Calculated properties

| Formula | Case | Functional | Remark | Result |
|---|---|---|---|---|
| polar o-phase (Pca21) HfO₂ (101) film with 8 layers of metal ions and vacuum on both sides | bulk P along [001], NH₃ surface density of 3 per 36 Å² on each of the two faces | r²SCAN+rVV10 | not checked against measurements; it may have no barrier to the lower form; only metastable | ⟨d(M–NH₂)⟩ for NH₂ bound to 1 cation on the P+ face 2.13 Å; mean Bader charge on NH₂ bonded to 1 cation at the positive polar face -0.65 e; mean Bader charge of NH3 bound to no cations (at the polarization's positive face) 0.01 e; ⟨d(M–NH₃)⟩ for NH₃ bound to 1 cation on the P+ face 2.35 Å; mean Bader charge on NH₃ bonded to 1 cation at the positive polar face 0.05 e; average metal–oxygen bond distance for O bonded to 3 cations at the positively poled surface 2.11 Å |
| t-ZrO₂ (100) slab in vacuum (P42/nmc, 8 cation layers) | indexed with a = 3.6 Å, b = 3.6 Å, c = 5.2 Å, coverage of 1 NH₃ per 37 Å² on each surface | r²SCAN+rVV10 | not checked against measurements; it may have no barrier to the lower form; sensitive to the arrangement of H; only metastable | avg. bond length of NH₂ bound to 1 cation (lower-E_vac face) 2.12 Å; ⟨q_Bader⟩ for NH₂ coordinated by 1 cation on the lower-E_vac surface -0.62 e; average bond length d_avg of O coordinated to 3 metal atoms at the surface with lower E_vac 2.12 Å; mean Bader charge on O atoms coordinated by 3 cations on the lower-vacuum-level face -1.31 e; average bond length of OH bonded to 2 cations on the surface with the lower vacuum level 2.21 Å; atoms-in-molecules (AIM) charge averaged over OH species bonded to 2 cations on the face with the lower-lying vacuum level -0.73 e |